Computed values

Calculations on monoclinic AgIn6Ga3 intermetallic [P21/c] with DFT-r2SCAN yield a field gradient Vzz (Ag) of 2.53 ×10²¹ V/m² and a field gradient's asymmetry (Ag) of 0.11.
With DFT-r2SCAN, we obtain for cubic Sc4NiAl12 intermetallic [Im-3m] a field gradient Vzz (Sc) of 2.26 ×10²¹ V/m², a field gradient's asymmetry (Sc) of 0.00, a quadrupole coupling size (Sc) of 12.0 MHz, a highest NQR line (Sc) of 2.57 MHz and a field gradient Vzz (Ni) of 0.00 ×10²¹ V/m².
With r2SCAN+rVV10, we obtain for triclinic C16H16Cl4N2O6U [P-1] a field gradient Vzz (N) of 1.61 ×10²¹ V/m², a field gradient's asymmetry (N) of 0.57, a quadrupole coupling size (N) of 0.797 MHz, a highest NQR line (N) of 0.711 MHz, a field gradient Vzz (U) of 75.0 ×10²¹ V/m² and a field gradient's asymmetry (U) of 0.20.
With DFT-r2SCAN, we obtain for monoclinic yttrium platinum silicide YPtSi3 [P2/m] a field gradient Vzz (Y) of 1.80 ×10²¹ V/m² and a field gradient's asymmetry (Y) of 0.17.
With DFT-r2SCAN, we obtain for trigonal potassium sodium rhodium hydride K2NaRhH6 [P-3m1] a field gradient Vzz (K) of 3.13 ×10²¹ V/m², a field gradient's asymmetry (K) of 0.00, a quadrupole coupling size (K) of 4.57 MHz, a highest NQR line (K) of 2.28 MHz, a field gradient Vzz (Na) of -3.46 ×10²¹ V/m² and a field gradient's asymmetry (Na) of 0.00.
With DFT-r2SCAN, we obtain for tetragonal Pd2AgBi intermetallic [P4/mmm] a field gradient Vzz (Bi) of -2.05 ×10²¹ V/m², a field gradient's asymmetry (Bi) of 0.00, a quadrupole coupling size (Bi) of 21.0 MHz and a highest NQR line (Bi) of 3.49 MHz.
Calculations on trigonal potassium magnesium nickel fluoride K3Mg2NiF9 [P-3m1] with r2SCAN+U yield a field gradient Vzz (Mg) of 0.016 ×10²¹ V/m², a field gradient's asymmetry (Mg) of 0.05, a quadrupole coupling size (Mg) of 0.075 MHz, a highest NQR line (Mg) of 0.022 MHz and a field gradient Vzz (Ni) of 0.00 ×10²¹ V/m².
Calculations on tetragonal Pd5Au2Bi intermetallic [I4/mmm] with DFT-r2SCAN yield a field gradient Vzz (Bi) of -9.94 ×10²¹ V/m², a field gradient's asymmetry (Bi) of 0.00, a quadrupole coupling size (Bi) of 101 MHz and a highest NQR line (Bi) of 16.9 MHz.
Calculations on trigonal Y3P2Te [P-3m1] with DFT-r2SCAN yield a field gradient Vzz (P) of 0.42 ×10²¹ V/m², a field gradient's asymmetry (P) of 0.00, a field gradient Vzz (Te) of 5.60 ×10²¹ V/m² and a field gradient's asymmetry (Te) of 0.00.
Calculations on monoclinic iron hafnium sulfide FeHf4S8 [C2/m] with DFT-r2SCAN yield a field gradient Vzz (Fe) of 7.44 ×10²¹ V/m² and a field gradient's asymmetry (Fe) of 0.54.
Calculations on orthorhombic Mg7Rh2Sn2 intermetallic [Immm] with DFT-r2SCAN yield a field gradient Vzz (Rh) of 1.44 ×10²¹ V/m², a field gradient's asymmetry (Rh) of 0.51, a field gradient Vzz (Sn) of 7.48 ×10²¹ V/m² and a field gradient's asymmetry (Sn) of 0.43.
With DFT-r2SCAN, we obtain for hexagonal BaNi2In9 intermetallic [P6/mmm] a field gradient Vzz (Ba) of -0.06 ×10²¹ V/m², a field gradient's asymmetry (Ba) of 0.00, a quadrupole coupling size (Ba) of 0.370 MHz, a highest NQR line (Ba) of 0.185 MHz, a field gradient Vzz (Ni) of -0.87 ×10²¹ V/m² and a field gradient's asymmetry (Ni) of 0.00.